{"formula": "AgV–ZrO₂ interface", "xc": "r2SCAN meta-GGA", "remark": "a learned potential made the glass; this method failed a lab check: effective work function on HfO₂", "effective work function [eV]": 3.94}
{"formula": "Ta₃Zr–HfO₂ interface", "xc": "r2SCAN meta-GGA", "remark": "a learned potential made the glass; this method failed a lab check: effective work function on HfO₂", "effective work function [eV]": 3.55}